Computed values

At the r²SCAN level, the (100) surface plane of Sr₂Pd₂Ag (P4/mbm) (film thickness 18.5 Å) shows a surface energy of 0.76 J/m2.

When Cu2CdSnSe4 (I-42m) is measured, a = 5.832 Å (tetragonal). At the r²SCAN level, stannite Cu₂CdSnSe₄ shows a lattice constant a of 5.852 Å and a lattice constant c of 11.47 Å.

According to SevenNet-l3i5 (machine-learned potential), MoMnIrSi (F4̄3m) has a volume of 13.3 Å³/atom.

At the HISS level, Fe substituting for Co in CoCuO3 (R-3) (1 in 8) (remark: doubtful: the cells may be in different spin or electronic states, so their differences needn't come from the stated change) shows a net spin moment of the cell of 17 μB.

At the r2SCAN+D3(BJ) level, a neutral P-on-Cd antisite in BaCdP2O7 (P-1) (44-atom cell) shows a net spin moment of the cell of 1 μB and a largest spin moment on one atom of 0.256 μB.

At the r²SCAN level, carbon on the silicon site (CSi) in Ni₂SiO₄ spinel (1 in every 4 substituted) shows a net spin moment of the cell of 16 μB and a largest spin moment on one atom of 1.671 μB.

At the BLYP level, a neutral calcium-site vacancy (VCa) in CaNiSb₂ (P4/nmm) (32-atom supercell) shows a density of states within about 0.4 eV of the Fermi level of 0.577 states/eV per atom.

At the HSE06 level, Mg₄Ag₃Sn (R3̄m) shows a density of states within about 0.4 eV of the Fermi level of 0.237 states/eV per atom.